Simulation summary

r²SCAN run on Ba2Pd4Sb3P in P-4m2 finished: ρ_calc = 7.78 g cm⁻³
r²SCAN with spin–orbit coupling run on cubic ordered Ga0.25Al0.75P in P-43m, cubic finished: split-off energy Δso = 0.064 eV, valence-band spin splitting = 0.00 meV, spin-splitting energy ΔE (CB) = 0.00 meV
r²SCAN run on PdSc6S4 in Cmcm finished: Fermi-level density of states = 0.48 per eV per atom
r²SCAN run on hexagonal Ga3Ti5Zr in P63/mcm, hexagonal finished: Ti–Ga nearest-neighbor distance = 2.58 Å, dNN(Ti–Ti) = 2.79 Å, dNN(Zr–Zr) = 2.79 Å
r²SCAN run on monoclinic Al9Mn3Ca in C2/m, monoclinic finished: Vzz(Ca) = 1.16 ×10²¹ V/m², η of the EFG at Ca = 0.43, absolute value of the nuclear quadrupole coupling constant of calcium = 1.15 MHz, highest Ca NQR frequency = 0.241 MHz
r²SCAN run on tetragonal Pt2MoMg in P4/mmm, tetragonal finished: E_form = -0.56 eV atom⁻¹
r²SCAN+rVV10 run on LiAgThSe3 in Cmcm finished: E_form = -1.32 eV atom⁻¹
r²SCAN run on Nb2MoMn in Pmma finished: Nb–Mn nearest-neighbor distance = 2.69 Å, Nb–Mo nearest-neighbor distance = 2.73 Å